First-principles data

Within r2SCAN meta-GGA, Ta₂IrPd₆ in #12 is found to have a reflectance (450 nm) of 56 %, a reflectance (550 nm) of 55 %, a reflectance (633 nm) of 57 % and a reflectance (650 nm) of 57 %.